First-principles data

Within MACE-MPA-0 (machine-learned potential), Z-phase TaCrN is found to have a lowest Γ-point phonon frequency excluding acoustic modes (imaginary reported as negative) of 74.69 1/cm.
Within PBEsol, CGeSi<sub>4</sub> (P3m1) is found to have an average volume per atom of 17.1 Å3/atom.
Within PBEsol, ScZrRuIr (F-43m) is found to have a Drude plasma energy ħω_p averaged over directions of 3.417 eV, a directionally averaged resistivity–mean free path product of 22.82 10⁻¹⁶ Ω m², a ν<sub>H</sub> of 0.306, a longitudinal sound velocity v<sub>l</sub> (polycrystalline) of 5.327 km/s, a v<sub>t</sub> (polycrystal) of 2.819 km/s and a Debye temperature (elastic) of 367.8 K.
Within HSE06, AgSn2 (Fm-3m) is found to have a lowest Γ-point phonon frequency excluding acoustic modes (imaginary reported as negative) of 86.53 1/cm.
Pt<sub>2</sub>CuGe (Cmmm) was studied in PBEsol, where its lowest Γ-point phonon frequency excluding acoustic modes (imaginary reported as negative) equals -69.73 1/cm.
Li3TaTe4 (P-43m) was studied in PET-OMat-S (machine-learned potential), where its bulk modulus B<sub>0</sub> equals 8 GPa.
Au<sub>2</sub>Br<sub>3</sub>Cl (Pm) was studied in rVV10 (remark: without LO-TO splitting), where its top zone-centre optical mode equals 214 1/cm.
MgZnSe<sub>2</sub> (R3m) (-3.6% biaxial strain in the (0001) plane) was studied in GW (G0W0@PBE), where its theoretical E<sub>g</sub> (direct) equals 2.962 eV.